First-principles data

Q: What does r2SCAN+rVV10 give for SrCa2Te3 (No. 71)?
A: The rms displacement along one axis at 298 K (Sr) is 0.106 Å, the rms displacement along one axis at 298 K (Ca) is 0.112 Å and the rms displacement along one axis at 298 K (Te) is 0.103 Å.